Computed values

| Formula | System | Method | Remark | O K-edge absorption onset shift relative to the same atom without the defect [eV] | Shift in the center of gravity of the O K-edge absorption relative to the same atom without the defect [eV] |
|---|---|---|---|---|---|
| amorphous gallium-zinc oxide (1:5 Ga:Zn) | O atom (neighbours Zn at 1.90 Å (which has 3 O), Zn at 1.92 Å (3 O), Zn at 1.97 Å (4 O), Zn at 2.08 Å (4 O); 2.61 Å from the defect) at an O vacancy (charge +2; the missing O was bonded to 1 Ga and 3 Zn; nearest metals Zn at 2.3 Å, Zn at 2.4 Å, Ga at 2.7 Å, Zn at 2.7 Å and Zn at 3.2 Å) | r2SCAN with a full core hole | such values missed their lab check; a learned potential made the glass | 0.19 | -0.19 |
| amorphous oxide with a metal composition of In:Ga:Zn = 1:4:1 | O atom (of a hydroxyl; neighbours Ga at 1.94 Å (which has 5 O), Ga at 1.95 Å (5 O); H at 0.969 Å; 0.97 Å from the defect) at interstitial H (charge +1; as a hydroxyl; nearest metals Ga at 2.5 Å, Ga at 2.6 Å, Ga at 2.6 Å, Ga at 3.1 Å and Ga at 3.2 Å) | r2SCAN with a full core hole | such values missed their lab check; a learned potential made the glass | 1.16 | 0.61 |
| amorphous InGaZnO4 of low density (5.53 g/cm³) | O atom (neighbours Ga at 1.94 Å (which has 5 O), In at 2.08 Å (4 O), In at 2.19 Å (6 O); 3.5 Å from the defect) at an O vacancy (charge 0; the missing O was bonded to 2 In and 2 Ga; nearest metals Ga at 1.7 Å, In at 1.8 Å, In at 2.4 Å, Ga at 2.5 Å and In at 3.3 Å) | r2SCAN with half a core hole | such values missed their lab check; a learned potential made the glass | -0.44 | 0.17 |
| amorphous indium-gallium oxide (1:5 In:Ga) | O atom (neighbours Ga at 1.86 Å (which has 4 O), Ga at 1.93 Å (4 O), Ga at 1.94 Å (4 O); 2.1 Å from the defect) at an O vacancy (charge +2; the missing O was bonded to 3 Ga; nearest metals Ga at 2.0 Å, Ga at 2.2 Å, Ga at 2.3 Å, Ga at 3.2 Å and Ga at 3.9 Å) | LAK with a full core hole on r2SCAN geometries | such values missed their lab check; a learned potential made the glass | -0.12 | -0.35 |
| amorphous oxide with a metal composition of In:Ga:Zn = 2:3:1 | O atom (of a hydroxyl; neighbours Ga at 2.02 Å (which has 5 O), Ga at 2.06 Å (5 O), Zn at 2.06 Å (5 O); H at 0.985 Å; 0.98 Å from the defect) at interstitial H (charge +1; as a hydroxyl; nearest metals Ga at 2.6 Å, Zn at 2.6 Å, Ga at 2.6 Å, Ga at 2.9 Å and Ga at 3.3 Å) | r2SCAN with half a core hole | such values missed their lab check; a learned potential made the glass | 1.49 | 1.29 |